| compound | space group | case | functional | remark | me* [mₑ] |
|---|---|---|---|---|---|
| RbMgCrI6 | P312 | - | HSE | doubtful: two programs disagree under PBEsol | 3.89 |
| BiF3 | P63/mmc | - | AM05 | - | 2.09 |
| CTe2 | Pbcn | +1.6% biaxial strain in the (001) plane, other dimensions held | HSE06+D3 | doubtful | 0.79 |
| RbHSe | P21/m | - | HSE | - | 0.35 |
| MgIn2Se4 | P-42m | - | GGA-PBEsol | - | 0.13 |
| R-phase BiFeO3 | - | - | HSE | doubtful: two programs disagree under PBEsol | 2.06 |
| C2H8N2 | P21/c | at a pressure of 2 GPa | TASK | - | 0.61 |
| Hf4N2O5 | I4cm | - | HISS | - | 0.76 |
| C10H18 | P21/c | at a pressure of 1.5 GPa | r²SCAN+D3(BJ) | doubtful | 1.67 |
| Na2TlNbO4 | I-42m | (110) plane strained biaxially by +2%, remaining dimensions unchanged | LDA | - | 0.64 |
| SrMg2NiF8 | P2/m | - | SOGGA | doubtful | 3.69 |
| hexagonal ZnIn2S4 | P-3m1 | - | rev-vdW-DF2 | doubtful: the gap is so narrow that the bands may be inverted | 0.14 |
| Ba2AlTaO6 | Fm-3m | - | HSE | - | 0.84 |
| ordered Sr0.8Ba0.2O | I4/m | - | r²SCAN | doubtful | 0.52 |
| CsAlS2 | C2/c | - | HSE | - | 0.33 |
| BaSrGeS4 | P21/m | - | GGA-PBEsol | - | 0.71 |
| BaPdS2 | Cmcm | ε_biax = -1% in the (001) plane | GGA-PBEsol | doubtful: the gap is so narrow that the bands may be inverted | 0.52 |
| H2InCl5 | P1 | lattice parameters set to H2GaCl5 values | LDA | - | 0.82 |
| CuCNS | P63mc | - | WC | - | 0.78 |
| KPH | P1 | uniaxial [100] strain of +1.5% | vdW-DF2 | - | 0.47 |
| C20H17N3O3 | P1 | - | r²SCAN+D3(BJ) | doubtful | 4.55 |
| Ag2SnCl6 | R-3 | -3% biaxial strain in the (0001) plane, other dimensions held | rev-vdW-DF2 | - | 0.45 |
| SrHfO3 | Cmcm | - | EV93 | - | 0.60 |
| C2H6Zn | P21/c | at 2 GPa | HSE06+D3 | - | 1.39 |
| Ba2SiSSe3 | P21/m | - | GGA-PBEsol | - | 0.74 |
| CsGaSe2 | C2/c | - | r²SCAN | doubtful: two programs disagree under PBEsol | 0.69 |
| POF | P21 | - | HSE06+D3(BJ) | doubtful | 1.40 |
| 3R-WS2 | - | shear strain of +1.5% between the [1-100] and [11-20] directions | GFN1-xTB (tight binding) | doubtful | 0.88 |
| Au3NbSe3Te | R3m | - | SCAN | - | 0.21 |
| InAu3O6 | P-1 | - | SCAN+rVV10 | doubtful | 0.87 |
| rock salt RbF | - | uniaxial [001] strain of +1% | GGA-PBEsol | - | 0.47 |
| CuMoO4 | Cmcm | - | r²SCAN | doubtful | 3.76 |